Computed values

[HSE03] Ni3Si (Pm-3m, No. 221), under uniaxial strain of +1% in the [110] direction (remark: without LO-TO splitting): ω_max(Γ) = 331 cm-1
[r2SCAN] CaZnOS (P6_3mc, No. 186) (remark: without LO-TO splitting): ω_max(Γ) = 621 cm-1
[HSE06] AgCu5 (P4/mmm, No. 123), P = 5 GPa (remark: without LO-TO splitting): ω_max(Γ) = 242 cm-1
[MACE-MPA-0 (machine-learned potential)] Be2Cd3Se5 (R3m, No. 160) (remark: without LO-TO splitting): ω_max(Γ) = 537 cm-1
[SevenNet-l3i5 (machine-learned potential)] Cu4BP (P4/mmm, No. 123) (remark: without LO-TO splitting): ω_max(Γ) = 506 cm-1
[PBEsol] Zr2Ga (I4/mcm, No. 140) (remark: without LO-TO splitting): ω_max(Γ) = 236 cm-1
[PBEsol] ZrPt2Ge3 (Pm, No. 6) (remark: without LO-TO splitting): ω_max(Γ) = 251 cm-1
[r2SCAN] Ba4Sn2SeS7 (P1, No. 1) (remark: without LO-TO splitting): ω_max(Γ) = 367 cm-1
[r2SCAN] AgPdIn2Bi2 (F222, No. 22) (remark: without LO-TO splitting): ω_max(Γ) = 145 cm-1
[PBEsol] SrAgLiGe2 (I-4m2, No. 119) (remark: without LO-TO splitting): ω_max(Γ) = 352 cm-1
[HSE06] Ti2TaVGe2 (P-4m2, No. 115) (remark: without LO-TO splitting): ω_max(Γ) = 328 cm-1
[HSE06] Mg2Y3Zn (P-3m1, No. 164) (remark: without LO-TO splitting): ω_max(Γ) = 236 cm-1